LDA run on Ge7C (space group R3m), neutral C vacancy, under -1.6% of biaxial strain in the (111) plane, 32-atom cell, Ge-rich (remark: doubtful: it includes the strain energy of another functional's geometry) finished: defect formation enthalpy ΔHf = 2.26 eV